| crystal | space group | system | method | remark | result |
|---|---|---|---|---|---|
| tetragonal Rb2NaHgF6 | #87 | - | HSE | doubtful: it includes the strain energy of another functional's geometry | formation energy -2.13 eV/atom |
| cubic ScPt7 | #225 | V_Pt^0 (next to 12 Pt), 32-atom supercell, Sc-rich conditions | GGA-PBEsol | - | formation energy 1.32 eV |